Formula	Case	Functional	Remark	Result
H-terminated Si(110) except at the reaction site	reaction P(SiH3)3(g) → P(SiH3)2* + SiH3* (dissociative adsorption) at two bonded surface atoms (bare Si and bare Si), 1.25 nm² cell	RPBE//r²SCAN+rVV10	not checked against measurements	energy of adsorption before reaction, with negative values for bound states -0.02 eV; overall reaction energy, from the separated reactants to the product -0.84 eV
α-cristobalite SiO2(101) surface with 4.9 single silanols/nm²	etch step (*O)2SiF2 + COF2(g) → (*O)SiF3 + *OCOF (COF2 breaking the Si-O back bond; once the site has reacted with 1 HF), 1.63 nm² cell	rev-vdW-DF2//r²SCAN+rVV10	not checked against measurements	energy change on adsorption of the intact reactant (negative if bound) -0.36 eV; energy of the product state with respect to the non-interacting reactants -0.13 eV; ΔE_rxn (separated reactants → product, best site found) -0.50 eV